DFT results

r2SCAN gives ZnO (P63mc) with Hf on 2.78% of the Zn sites (1.2×10²¹ cm⁻³) (periodic array of neutral dopants, at the undoped r2SCAN lattice, site symmetry 3m) (remark: not checked against measurements) a mean nearest-neighbor distance of Hf of 1.960 Å, a shortest nearest-neighbor distance of Hf of 1.958 Å, a longest nearest-neighbor distance of Hf of 1.964 Å, a displacement of Hf from the lattice site of 0.07 Å and a mean nearest-neighbor distance of the replaced atom in the undoped host of 1.973 Å.
ωB97M-V/SMD//B3LYP-D4 predicts that the aqueous cleavage of the In-O bond of [In(OH)3-OSi(OH)3]⁻ (a cluster model of a silicate of In) by H2O2 (keeping its O-O bond) (3 further explicit waters, etchant at 1 mol/L, a path on which the metal first binds the new group) (remark: this method missed its lab check; the change with temperature is unreliable; the metal has fewer neighbors than in many solids, so may react far more easily than its film; the metal may hold too few waters; ωB97M-V's barriers on metals are below measured ones; forms with a further bridge, which can be much lower, were left out) has a Gibbs energy barrier at 80 °C (largest rise from the reactants or any minimum reached first) of 46.6 kJ/mol and a log10 of the Eyring rate per bond in s⁻¹ (80 °C, 1 mol/L of etchant) of 6.0.
PBEsol ΔSCF on r²SCAN+rVV10 geometries predicts that a Ge atom (in ClGe; bonded to Cl, and to 2 Ru of the surface) of reacted GeCl4 (split into ClGe (on Ru) and 3 × Cl (on Al and Ru)) on bare, unpassivated (110) RuAl (coverage 1.00 per nm²) (remark: not checked against measurements; a 3p hole stands in for the 3d one; other products may be lower) has a core-level Ge 3d5/2 binding-energy shift (relative to Ge bonded to 4 Cl in gaseous GeCl4, after adding the adsorbate-free surface's work function) of -5.08 eV.
PBEsol (partly with r²SCAN force constants) + T-matrix and Boltzmann transport gives a Na atom occupying an In lattice site in ZB InP (charge -2, no free-carrier scattering, 1e20 defects/cm³) (remark: the same calculation in r2SCAN missed its lab check on dopants that give free carriers; the defect's scattering is probably a little low) a lattice thermal conductivity at 200 K of 20.8 W/(m K), a lattice thermal conductivity at 400 K of 12.2 W/(m K) and a lattice thermal conductivity at 600 K of 8.64 W/(m K).
DD-r²SCAN gives an oxygen divacancy (Va_{O}–Va_{O}) in InGaZnO₄ (space group P2/m) (with its cations ordered, on the O site with 1 Ga + 3 In neighbours at a mean 2.15 Å and the O site with 1 Ga + 3 In neighbours at a mean 2.15 Å, net spin 1 μB at charge +3 and 0 μB at charge +2) (remark: one charge is never the lowest (negative U)) a mass-weighted displacement ΔQ between the charge states (+3/+2) of 5.47 amu^½ Å and a largest displacement of an atom between the charge states (+3/+2) of 0.21 Å.
RPBE//rev-vdW-DF2 predicts that SiC on Si-terminated tetragonal MoSi₂(112) (remark: the same calculation in rev-vdW-DF2 missed its lab check; the surface itself rearranges) has a formation energy (against CH4(g), SiH4(g) and H2(g)) of 1.89 eV.
PBEsol + Boltzmann transport with a constant mean free path predicts that rock-salt YS (space group Fm-3m) (r2SCAN structure) (remark: the same calculation in r2SCAN missed its lab check) has an apparent carrier density from the size of the mean Hall coefficient at 295 K of 2.99 ×10²² cm⁻³ and a Hall mobility at 295 K per nm of mean free path of 2.09 cm²/(V s).
PBEsol ΔSCF on r²SCAN+rVV10 geometries predicts that a surface O atom (bonded to Cl of the adsorbate; accepting an H bond from O; 0.3 Å below the adsorbate-free surface's top heavy atom) beside reacted ClF3 (split into ClFO (with O from the slab, with no bond to the surface) and 2 × F (on Al)) on amorphous Al2O3 with 7.2 OH per nm² (coverage 0.90 per nm²) (remark: its lab check passed, but had no case like this; one small patch, and a learned potential made the glass; the surface is metastable, as it has a lower form; other products may be lower; less sure, as electrons probably drifted into a level that the hole pulls down) has a core-level O 1s binding energy (from the vacuum level of the adsorbate-free surface, calibrated to one measured line) of 538.05 eV and a core-level O 1s binding-energy shift (relative to the substrate's own line) of 2.00 eV.
HISS gives the vacancy–As complex (Va_{O}–As_{Si}) in α-quartz SiO₂ (net spin 1 μB at charge +2 and 0 μB at charge +1, in a metastable form at charge +2) a mass-weighted displacement ΔQ between the charge states (+2/+1) of 3.20 amu^½ Å and a largest displacement of an atom between the charge states (+2/+1) of 0.32 Å.
rev-vdW-DF2 predicts that *CHNH → *CNH + *H over Rh(111) (remark: this method missed its lab check) has an activation barrier from the adsorbed reactant of 0.79 eV.
rev-vdW-DF2 gives C6* chain formation from the C6* ring on ruthenium (101̄5) (chain-C6: a chain of bare carbon atoms, ring-C6: a ring of bare carbon atoms) a C-C distance in the transition state (breaking bond) of 1.91 Å, a magnitude of the transition state's imaginary frequency (rigid slab) of 510 cm-1, a net Bader charge on the adsorbate in the transition state of -1.72 e and a zero-point correction to the forward barrier of -0.06 eV.
HSE06 on r²SCAN+rVV10 geometries gives a free-standing (001) film of 7 cation layers cut from tetragonal (P42/nmc) HfO2 (indexed on a 3.6 × 3.6 × 5.2 Å cell, bare) (remark: not checked against measurements) a surface energy (mean of both faces) of 1.33 J/m², an energy relative to the bulk monoclinic (P21/c) phase of 456.6 meV per cation, an energy of the crystal that it was cut from relative to the bulk monoclinic (P21/c) phase of 154.7 meV per cation and a magnitude of the difference between its faces' vacuum levels of 0.01 eV.